## 2×1-reconstructed Si(001) with rebonded SB steps, otherwise H-terminated, reaction Sb(CH3)3(g) → Sb(CH3)2* + CH3* (dissociative adsorption) at two neighbouring rebonded atoms at a step's foot (bare Si and bare Si), lateral cell area of 4.73 nm²
transition-state theory on r2SCAN+rVV10 results
remark: this method missed its lab check on barriers
log10[k(800 °C)/s⁻¹], starting from the adsorbed state: 6.5
log10[k(1000 °C)/s⁻¹], starting from the adsorbed state: 7.4